When the reaction [C2H3O2]* + Hf(OiPr)4 → OiPr* + [C2H3O2]Hf(OiPr)3 (Hf(OiPr)4 = tetraisopropoxohafnium) at a full inhibitor layer of acetic acid (bound by AcOH + NH2* → C2H3O2* + NH3; 4.3 per nm²) on a-Si3N4 slab terminated by NH2 (4.3 nm⁻²) and NH (4.3 nm⁻²) (A = 1.16 nm², P = 10 Pa) is calculated with transition-state theory on ωB97M-V//r2SCAN+rVV10 (remark: not checked against measurements; crowded by its periodic images; its edge-sharing tetrahedra may be unusually reactive; one patch of a glass that a learned potential made; the slab has a lower form; with estimated vibrations), the log10(net TOF / s⁻¹) at 150 °C, without competing reactions is -18.7, the log10(net TOF / s⁻¹) at 250 °C, without competing reactions is -16.4 and the log10(net TOF / s⁻¹) at 350 °C, without competing reactions is -14.9.
When the reaction MeSH → SMe* + H* (by S-H scission; MeSH = methanethiol) on clean Cu(111) (A = 0.88 nm², P = 10 Pa) is calculated with transition-state theory on optB88-vdW//r2SCAN+rVV10 (remark: r2SCAN+rVV10 missed its lab check on sticking probabilities; assumes that the H is carried off), the log10(net TOF / s⁻¹) at 150 °C, without competing reactions is 3.6, the log10(net TOF / s⁻¹) at 250 °C, without competing reactions is 3.2, the log10(net TOF / s⁻¹) at 350 °C, without competing reactions is 2.9 and the log10(net TOF / s⁻¹) at 450 °C, without competing reactions is 2.8.
We ran transition-state theory on r2SCAN+rVV10 on the reaction Ru(tmm)(CO)3 → Ru(tmm)(CO)2* + CO (Ru(tmm)(CO)3 = tricarbonyl(trimethylenemethane)ruthenium) at a full inhibitor layer of aniline (bound by aniline + OH* → C6H6N* + H2O; 3.8 per nm²), less one molecule per cell, on Ru(0001) surface covered by disordered RuO2 with 3.8 OH/nm² (Ru native-oxide model) (A = 1.57 nm², P = 10 Pa) (remark: not checked against measurements; from a constrained structure, not a true saddle; one patch of a glass that a learned potential made; the true top may be higher; with estimated vibrations) and found that its log10(net TOF / s⁻¹) at 150 °C, without competing reactions is -8.0, its log10(net TOF / s⁻¹) at 250 °C, without competing reactions is -6.7 and its log10(net TOF / s⁻¹) at 350 °C, without competing reactions is -5.8.
We ran transition-state theory on optB88-vdW//r2SCAN+rVV10 on the reaction MoCl5 → MoCl4* + Cl* at a full inhibitor layer of aniline (bound by aniline + OH* → C6H6N* + H2O; 4.2 per nm²), less one molecule per cell, on a-HfO2 (6.7 OH/nm²) (A = 1.19 nm², P = 10 Pa) (remark: not checked against measurements; from a constrained structure, not a true saddle; in the adsorbed product the ligand only bridges to the surface; one patch of a glass that a learned potential made; the product can fall back, so it assumes a further step that takes 1 s; with estimated vibrations) and found that its log10(net TOF / s⁻¹) at 250 °C, without competing reactions is -3.3, its log10(net TOF / s⁻¹) at 400 °C, without competing reactions is -5.5 and its log10(net TOF / s⁻¹) at 550 °C, without competing reactions is -7.0.
When the reaction WF6 → WF5* + F* at a full inhibitor layer of bis(dimethylamino)dimethylsilane (bound by SiMe2(NMe2)2 + H* → SiC4H12N* + C2H7N; 2.1 per nm²) on a-SiO2 (4.1 OH/nm²) (A = 1.45 nm², P = 10 Pa) is calculated with transition-state theory on r2SCAN+rVV10 (remark: not checked against measurements; a product has no bond to the surface, and might desorb; a surface atom is drawn up, over an unknown barrier; an unconfirmed saddle; one patch of a glass that a learned potential made; the product can fall back, so it assumes a further step that takes 1 s; the slab has a lower form; with estimated vibrations), the log10(net TOF / s⁻¹) at 250 °C, without competing reactions is -11.3, the log10(net TOF / s⁻¹) at 400 °C, without competing reactions is -9.2 and the log10(net TOF / s⁻¹) at 550 °C, without competing reactions is -9.8.
We ran transition-state theory on rev-vdW-DF2//r2SCAN+rVV10 on the reaction [C6H5S]* + Mo(CO)6 → [C6H5S]Mo(CO)5* + CO at a full inhibitor layer of benzenethiol (bound by PhSH + OH* → C6H5S* + H2O; 2.7 per nm²), less one molecule per cell, on amorphous Al2O3 with 7.2 OH per nm² (1.11 nm² cell, gas at 10 Pa) (remark: not checked against measurements; one patch of a glass that a learned potential made; the slab has a lower form; with estimated vibrations) and found that its log10(net TOF / s⁻¹) at 150 °C, without competing reactions is -7.1, its log10(net TOF / s⁻¹) at 250 °C, without competing reactions is -5.9 and its log10(net TOF / s⁻¹) at 350 °C, without competing reactions is -5.0.
When the reaction C2H5S* → C2H5* + S* at a full inhibitor layer of diethyl sulfide (bound by Et2S → C2H5S* + C2H5*; 2.6 per nm²) on bare Mo(110) (1.54 nm² cell) is calculated with transition-state theory on optB88-vdW//r2SCAN+rVV10 (remark: r2SCAN+rVV10 missed its lab check on layers' densities and losses; other bonds change too; the loss may only thin the layer; the product can fall back, so it assumes a further step that takes 1 s; the products may lie far above their lowest places; the reference surface relaxed to a lower form), the log10(net TOF / s⁻¹) at 150 °C, without competing reactions is 6.3, the log10(net TOF / s⁻¹) at 250 °C, without competing reactions is 5.1, the log10(net TOF / s⁻¹) at 350 °C, without competing reactions is 4.3 and the log10(net TOF / s⁻¹) at 450 °C, without competing reactions is 3.7.
When the reaction Hf(NMe2)4 → C8H23HfN4* + H* (by C-H scission, on the surface's metal atoms; Hf(NMe2)4 = tetrakis(dimethylamido)hafnium) on Ru(0001) with O adatoms occupying 25% of the hcp hollow sites in a (2×2) array (A = 1.01 nm², P = 10 Pa) is calculated with transition-state theory on rev-vdW-DF2//r2SCAN+rVV10 (remark: this method missed its lab check on sticking probabilities; assumes that the H is carried off; crowded by its periodic images; with estimated vibrations), the log10(net TOF / s⁻¹) at 150 °C, without competing reactions is 4.1, the log10(net TOF / s⁻¹) at 250 °C, without competing reactions is 4.1, the log10(net TOF / s⁻¹) at 350 °C, without competing reactions is 4.0 and the log10(net TOF / s⁻¹) at 450 °C, without competing reactions is 4.0.